Within r2SCAN+rVV10, La3SbSe2 (P-3m1, #164) is found to have an energy of formation of -2.02 eV per atom. C13H10O3 (P-1) was studied in r2SCAN+rVV10, where its energy of formation equals -0.22 eV per atom.